DFT results

Task: estimate the MACE-MPA-0 (machine-learned potential) result for Pd2BiTe [P-6m2].
Answer: shear modulus (Hill average) 22.78 GPa, Young's modulus (Hill average) 62.53 GPa, elastic constant C11 110.0 GPa, elastic constant C12 74.43 GPa, elastic constant C13 60.79 GPa and elastic constant C33 124.1 GPa

Task: estimate the PET-MAD-S 1.6 (machine-learned potential) result for Ag2Cu3 [No. 139].
Answer: shear modulus (Hill average) 44.77 GPa, Young's modulus (Hill average) 118.9 GPa, elastic constant C11 186.1 GPa, elastic constant C12 68.78 GPa, elastic constant C13 101.2 GPa and elastic constant C33 125.7 GPa

Q: What does SevenNet-l3i5 (machine-learned potential) give for B5SbAs4 [No. 160]?
A: The shear modulus (Hill average) is 60.44 GPa, the Young's modulus (Hill average) is 154.2 GPa, the elastic constant C11 is 203.7 GPa, the elastic constant C12 is 76.89 GPa, the elastic constant C13 is 64.38 GPa and the elastic constant C33 is 213.9 GPa.

Task: estimate the SevenNet-0 (machine-learned potential) result for SnSO3 [No. 11] (remark: doubtful: the cell is unstable against strain in DFT).
Answer: shear modulus (Hill average) 7.77 GPa, Young's modulus (Hill average) 20.11 GPa, Poisson's ratio (Hill average) 0.293, longitudinal speed of sound in a polycrystal 2.570 km/s, transverse speed of sound in a polycrystal 1.390 km/s and elastic Debye temperature 181.8 K

Q: What does PET-OMat-S (machine-learned potential) give for MnFe2Ni2Ir7 [Cmm2]?
A: The shear modulus (Hill average) is 122.7 GPa, the Young's modulus (Hill average) is 303.5 GPa, the Poisson's ratio (Hill average) is 0.237, the longitudinal speed of sound in a polycrystal is 4.586 km/s, the transverse speed of sound in a polycrystal is 2.693 km/s and the elastic Debye temperature is 374.8 K.

Task: estimate the r2SCAN+D3(BJ) result for SiS2 [No. 137] (at the lattice parameters of GeS2) (remark: doubtful: a control may not isolate what it is meant to, or may not be quite as described).
Answer: shear modulus (Hill average) 21.62 GPa, Young's modulus (Hill average) 50.85 GPa, elastic constant C11 152.7 GPa, elastic constant C12 -14.05 GPa, elastic constant C13 5.28 GPa and elastic constant C44 11.37 GPa

Q: What does MACE-MPA-0 (machine-learned potential) give for Pt5Cu [No. 189]?
A: The shear modulus (Hill average) is 47.36 GPa, the Young's modulus (Hill average) is 132.1 GPa, the elastic constant C11 is 304.9 GPa, the elastic constant C12 is 191.7 GPa, the elastic constant C13 is 146.6 GPa and the elastic constant C33 is 305.7 GPa.

Task: estimate the rigid-ion Morse (force field) result for Sc2Sn2O7 [No. 227].
Answer: shear modulus (Hill average) 95.86 GPa, Young's modulus (Hill average) 239.0 GPa, elastic constant C11 342.9 GPa, elastic constant C12 64.50 GPa, elastic constant C44 74.38 GPa and Poisson's ratio (Hill average) 0.247

Q: What does SevenNet-l3i5 (machine-learned potential) give for Sr2Ag2CoO2Se2 [No. 139]?
A: The shear modulus (Hill average) is 28.51 GPa, the Young's modulus (Hill average) is 74.35 GPa, the elastic constant C11 is 111.1 GPa, the elastic constant C12 is 64.26 GPa, the elastic constant C13 is 42.32 GPa and the elastic constant C33 is 72.49 GPa.

Q: What does r²SCAN give for Co2As [No. 139]?
A: The shear modulus (Hill average) is 89.26 GPa, the Young's modulus (Hill average) is 233.2 GPa, the Poisson's ratio (Hill average) is 0.306, the longitudinal speed of sound in a polycrystal is 6.145 km/s, the transverse speed of sound in a polycrystal is 3.247 km/s and the elastic Debye temperature is 464.4 K.

Q: What does MACE-MPA-0 (machine-learned potential) give for Cd7Sn2 [No. 162]?
A: The shear modulus (Hill average) is 3.59 GPa, the Young's modulus (Hill average) is 10.41 GPa, the elastic constant C11 is 36.47 GPa, the elastic constant C12 is 33.15 GPa, the elastic constant C13 is 38.51 GPa and the elastic constant C33 is 52.13 GPa.

Task: estimate the SevenNet-l3i5 (machine-learned potential) result for CoNi5 [No. 65].
Answer: shear modulus (Hill average) 97.42 GPa, Young's modulus (Hill average) 256.2 GPa, Poisson's ratio (Hill average) 0.315, longitudinal speed of sound in a polycrystal 6.320 km/s, transverse speed of sound in a polycrystal 3.286 km/s and elastic Debye temperature 495.2 K